DFT results

compound	symmetry	method	enthalpy of formation [eV per atom]
Cu1 I2 Li1	Pmn2₁	DFT (PBEsol)	-0.81